First-principles data

GGA-PBEsol predicts that the orthorhombic PtPdGeSi(100) surface in Pmn21 (5.4 Å thick) (remark: doubtful: it includes the strain energy of another functional's geometry) has a surface energy of 1.50 J/m2.
GGA-PBE predicts that orthorhombic HfTi2N3 in Immm (remark: doubtful: it includes the strain energy of another functional's geometry) has a formation energy of -1.76 eV/atom.
GGA-PBEsol gives InGaAl6B4As12 in P1 a mean electron effective mass of 0.12 m_e.
GGA-PBE gives the (100) surface of Cs2S3 in Cmc21 (11.7 Å film) a mean distance to the nearest neighbour of 2.626 Å, a distance between the film's outermost nuclei of 10.96 Å and a shortest distance between two atoms of 2.078 Å.
PW91 gives rhombohedral InScZnO4 in R3m (remark: doubtful: it includes the strain energy of another functional's geometry) a formation energy of -2.24 eV/atom.
DFT-LDA gives In3Ga3TeSe5 in Pm (remark: doubtful: it includes the strain energy of another functional's geometry) an energy of mixing from InGaTe2 and InGaSe2 in the P2/m structure of 12.01 meV/atom.
GGA-PBEsol gives the perovskite magnesium metagermanate(001) surface in Pnma (9.9 Å thick) an electron affinity of 4.82 eV.
HSEsol gives the trigonal Sc2GaAlN4(11-20) surface in P3m1 (8.3 Å thick) a calculated smallest direct gap of 3.146 eV.